monoclinic ordered TiGe0.5Si1.5 (C2, No. 5), neutral Si_Ti (next to 3 Ge and 7 Si), 36-atom simulation cell, with respect to the elemental phases by PBE -> defect formation energy 4.2 eV
hcp Os, neutral O_i, 36-atom simulation cell, with respect to the elemental phases by PBEsol (remark: doubtful) -> defect formation energy 2.7 eV
orthorhombic ordered W0.5Mo0.5N (Pmm2, No. 25), neutral V_W, 32-atom simulation cell, with respect to the elemental phases by PBE (remark: doubtful: it includes the strain energy of another functional's geometry) -> defect formation energy -2.6 eV
HfZr3O8 (I-42m), neutral Zr vacancy (8-fold site), 24-atom cell, from the pure elements by PBEsol -> defect formation energy 16.9 eV
tetragonal NiFe2 (I4/mmm, No. 139), neutral N_i, Ni-rich environment, 27 atoms per supercell by r2SCAN (remark: doubtful: it includes the strain energy of another functional's geometry) -> defect formation energy 0.4 eV
BiSb5Te9 (P1), neutral Bi-on-Sb antisite (site 4 of 5), 30-atom cell, from the pure elements by MACE-MPA-0 (machine-learned potential) (remark: doubtful: it includes the strain energy of another functional's geometry) -> defect formation energy -0.2 eV
tetragonal Ta4N5 (I4/m, No. 87), neutral V_N (5-fold site), Ta-rich environment, 36 atoms per supercell by PET-MAD-S 1.6 (machine-learned potential) -> defect formation energy 0.1 eV
rhombohedral BiSbSe3 (R3m, No. 160), neutral Bi_Sb, biaxially strained by -0.5% in the (0001) plane, supercell of 35 atoms, pure-element chemical potentials by PBEsol+D3 (remark: doubtful: it includes the strain energy of another functional's geometry) -> defect formation energy -0.3 eV
monoclinic PdPt3Si4 (Pm, No. 6), neutral V_Pd, 32-atom simulation cell, with respect to the elemental phases by r2SCAN+SOC (remark: doubtful: it includes the strain energy of another functional's geometry) -> defect formation energy 1.7 eV
WMoCSi (P3m1), neutral C vacancy, 36-atom cell, from the pure elements by PBEsol -> defect formation energy 1.8 eV
triclinic Zn2CaP2 (P-1, No. 2), neutral V_Ca, biaxially strained by +1.5% in the (10-10) plane, supercell of 30 atoms, pure-element chemical potentials by PBEsol -> defect formation energy 4.3 eV
monoclinic ordered Si0.5Ge0.5 (Cm, No. 8), neutral V_Si (site 6 of 6), Ge-rich environment, 36 atoms per supercell by PET-MAD-S 1.6 (machine-learned potential) -> defect formation energy 3.7 eV
orthorhombic WVGe2Si2 (Amm2, No. 38), neutral Ge_V, 36-atom simulation cell, with respect to the elemental phases by r2SCAN -> defect formation energy 4.6 eV
monoclinic GeSi8C3 (Cm, No. 8), neutral V_Si (site 4 of 8), 36-atom simulation cell, with respect to the elemental phases by PBE -> defect formation energy 0.1 eV
GaAlO3 (R32), neutral Al-on-Ga antisite, 40-atom cell, from the pure elements by PBE+D3 (remark: doubtful: it includes the strain energy of another functional's geometry) -> defect formation energy -3.1 eV
tetragonal TiNbSr2O6 (P4/mmm, No. 123), neutral V_O (next to 2 Nb), 30-atom simulation cell, with respect to the elemental phases by LDA (remark: doubtful: it includes the strain energy of another functional's geometry) -> defect formation energy 7.1 eV
monoclinic HfO2, neutral Hf_i, O-rich environment, 24 atoms per supercell by SevenNet-l3i5 (machine-learned potential) -> defect formation energy 16.5 eV
W2MoGeSi5 (Cm), neutral Ge-on-Si antisite (next to 1 Mo, 5 Si and 4 W), 27-atom cell, from the pure elements by PBEsol -> defect formation energy 0.7 eV
monoclinic TiBaO3 (Pm, No. 6), neutral V_O (next to 1 Ti), 30-atom simulation cell, with respect to the elemental phases by MACE-MPA-0+D3(BJ) (machine-learned potential) -> defect formation energy 5.2 eV
monoclinic AlScGa4As6 (Cm, No. 8), neutral H_i, 36-atom simulation cell, with respect to the elemental phases by PBE -> defect formation energy 0.8 eV
rocksalt VC (Fm-3m, No. 225), neutral N_i, V-rich environment, 32 atoms per supercell by LDA (remark: doubtful: it includes the strain energy of another functional's geometry) -> defect formation energy 3.3 eV
rhombohedral TiMg2GeO6 (R3, No. 146), neutral V_Mg (site 2 of 2), 40-atom simulation cell, with respect to the elemental phases by PBE -> defect formation energy 8.5 eV
La2O2S (C2/m), neutral O vacancy, under +1.2% of biaxial strain in the (10-10) plane, 30-atom cell, from the pure elements by PBE+D3(BJ) (remark: doubtful: it includes the strain energy of another functional's geometry) -> defect formation energy 6.3 eV
Ga2Al5As7 (P1), neutral As vacancy (site 2 of 4), 28-atom cell, from the pure elements by PBE (remark: doubtful: it includes the strain energy of another functional's geometry) -> defect formation energy 3.5 eV